Simulation summary

## reaction Ti(C6H6)2(g) + 9/2 [AlH(CH3)2]2(g) → Al3Ti(s) + 6 Al(CH3)3(g) + 2 C6H6(g) + 9/2 H2(g)
r²SCAN+rVV10//rev-vdW-DF2 results
remark: this method missed its lab check, putting depositions too far uphill
reaction energy without zero-point or thermal corrections: 1.77 eV
Gibbs reaction energy at 200 °C, all gases at 1 bar each: -3.16 eV
Gibbs reaction energy at 300 °C, all gases at 1 bar each: -4.11 eV
Gibbs reaction energy at 400 °C, all gases at 1 bar each: -5.06 eV